strontium bismuth oxide SrBi5O9 (space group P1) by r2SCAN+rVV10 -> atomic volume 17.0 Å3/atom
molybdenum technetium bromide MoTcBr7 (space group P1) by r2SCAN+rVV10 -> atomic volume 31.0 Å3/atom
PdTa2O7 (space group C2221) by r2SCAN+rVV10 -> atomic volume 11.4 Å3/atom
copper platinum oxide Cu4PtO5 (space group C2/m) by r2SCAN+U+rVV10 -> atomic volume 11.5 Å3/atom